## MgSO4·5H2O (space group P-1)
r2SCAN+rVV10 results
magnetization M: 0.00 Bohr magnetons per atom